Ta2O5 (Cmmm), started as P2/m | DFT (LDA) | energy per atom referenced to the Cmmm structure: 0.00 meV per atom
WNb (#227) | DFT-HSE06 (remark: doubtful: it includes the strain energy of another functional's geometry) | energy per atom referenced to the Cmmm structure: -19.57 meV per atom